| compound | system | functional | remark | N-H bond length (charge state 0) [Å] | harmonic N-H stretch wavenumber (charge state 0) [cm-1] | anharmonic N-H stretch wavenumber (charge state 0) [cm-1] | harmonic N-D stretch wavenumber (charge state 0) [cm-1] | anharmonic N-D stretch wavenumber (charge state 0) [cm-1] |
|---|---|---|---|---|---|---|---|---|
| NH2-treated Si dangling bond (N3 back-bonded) near the Si3N4/GaN interface on the polar faces | a-Si3N4/GaN(000-1) N-face, interface 2, 1.0 Å into the a-Si3N4 | r²SCAN | one site in one model; this method missed its lab check | 1.008 | 3576 | 3420 | 2613 | 2529 |
| O vacancy with added NH near the a-HfO2/a-SiO2 interface | 1.2 angstroms inside the HfO2 (amorphous) from interface 1 | r²SCAN | one site in one model; this method missed its lab check | 1.028 | 3371 | 3229 | 2463 | 2387 |